Simulation summary

## hexagonal Co2Ge (P63/mmc), at 5 GPa
DFT (LDA) results
density of states within about 0.2 eV of the Fermi energy: 1.049 states/eV per atom